formula & space group & theory & remark & result \\
\hline
NbCoGa$_2$ & No. 123 & GGA-PBEsol & without LO-TO splitting & highest optical phonon frequency at Γ 254 cm^-1 \\
Mn$_2$AlPd$_9$ & No. 164 & BEEF-vdW & - & atomic volume 15 Å3/atom \\